DFT results

According to hybrid DFT (HSE06), Mg2Ge (space group Pnma) (biaxial ε_∥ = +1.6%, (001) plane) has a N(E) within ~0.4 eV of E_F of 0.129 states/eV per atom. According to HSE06+D3(BJ), C3F6 (space group P-1) has a calculated VBM–CBM gap of 6.75 eV. At the DFT (PBEsol) level, FeNi2B (space group Pnma) shows a N(E) within ~0.4 eV of E_F of 0.795 states/eV per atom, a spin polarization near the Fermi level of -48.83 % and a maximum local spin moment of 2.278 μB. At the DFT (PBEsol) level, Hf3Mo2C2N3 (space group R3m) (5 GPa) shows an atomic volume of 10.9 Å³ per atom. At the DFT (r2SCAN) level, MnRh2Se4 (space group C2/m) shows a net magnetic moment μ of 0.71 μB per atom. At the r2SCAN+rVV10 level, PbCdSTe (space group I-4m2) shows a N(E) within ~0.2 eV of E_F of 0.053 states/eV per atom. At the HLE16 level, KMgCuSe2 (space group P2/c) shows a hole effective mass m_h* harmonically averaged over directions of 1.549 mₑ. According to HISS, MnO3Cl (space group Cmc21) (6 GPa) has a calculated smallest valence-to-conduction band gap at the same k-point of 3.228 eV.